{"formula": "Lu₂Sn₂O₇ (lutetium stannate)", "sg": "Fd3̄m", "xc": "DFT-PBEsol", "B_0 [GPa]": 184}
{"formula": "W₄GeC₃", "sg": "P4̄3m", "xc": "MACE-MPA-0 (machine-learned potential)", "B_0 [GPa]": 107}
{"formula": "Rh2Bi", "sg": "Fm-3m", "xc": "vdW-DF-cx", "B_0 [GPa]": 136}
{"formula": "PbTaAsO₆", "sg": "P312", "xc": "DFT-r2SCAN", "B_0 [GPa]": 119}
{"formula": "InB₂Sb₂As", "sg": "Imm2", "xc": "DFT-PBEsol", "B_0 [GPa]": 84}
{"formula": "Ta₃Co₃Ge₂Si", "sg": "P6̄", "xc": "PET-OMat-S (machine-learned potential)", "B_0 [GPa]": 204}
{"formula": "face-centered cubic gold", "xc": "DFT-PBE", "B_0 [GPa]": 141, "experiment": "bulk modulus = 173 GPa (fcc, 293 K, adiabatic, from elastic moduli)"}
{"formula": "ordered Hg₀.₅Zn₀.₅Se", "sg": "P3m1", "xc": "Stillinger-Weber (force field)", "B_0 [GPa]": 59}